First-principles data

ordered In₀.₂₅Ga₀.₇₅P [Pm] by HSE06 hybrid DFT → computed band-gap energy 1.81 eV
Sc₂IrZn [Fm3̄m] by r2SCAN meta-GGA → intrinsic resistivity at 300 K 17.3 micro-ohm cm
Sn2SiS2Se4 [P3m1], at 3 GPa by DFT-LDA → average volume per atom 20.8 Å³ per atom
Cs₂Rb₂OIBr [I4mm] by HSE06 hybrid DFT → computed band-gap energy 2.19 eV
BaAl2AgSi [I4mm] by HSE06 hybrid DFT → average volume per atom 22.2 Å³ per atom
MnCuGa [P6₃/mmc] by HSEsol → magnetic moment 1.31 Bohr magnetons per atom
MgHgBe₂Te₄ [P3m1] by r2SCAN meta-GGA → electron band mass 0.16 m_e
NiGeO₃ [R3̄] by HSE06 hybrid DFT → largest local spin magnetic moment μ_spin 1.746 μ_B
ordered Ga₀.₅Al₀.₅Se [Pnma] by r2SCAN meta-GGA → ρ_calc 4.290 g/cm³, average nearest-neighbor distance 2.496 angstrom, cell parameter a 6.364 angstrom, lattice parameter b 3.875 angstrom, c-axis lattice parameter 15.99 angstrom, average distance from the Se site to the atoms in its nearest-neighbour shell 2.532 angstrom
RbPSSe₂ [Immm] by r2SCAN meta-GGA → computed band-gap energy 1.49 eV
In6SbAs5 [Cm] by r2SCAN meta-GGA → lowest ω_opt(Γ) (< 0 if imaginary) 36.55 cm⁻¹
TaRh₂ [P2₁/m] by r2SCAN meta-GGA → average volume per atom 15.0 Å³ per atom